First-principles data

Q: What does rev-vdW-DF2 give for the surface reaction CH₃N(C)CH₃* + O* ⟶ CH₃N(C)CH₂* + OH* on the Ru(0001) slab?
A: The C-H distance in the transition state (breaking bond) is 1.60 Å, the H-O distance in the transition state (forming bond) is 1.09 Å, the magnitude of the transition state's imaginary frequency (rigid slab) is 693 cm-1, the net Bader charge on the adsorbate in the transition state is -0.89 e and the zero-point correction to the forward barrier is -0.15 eV.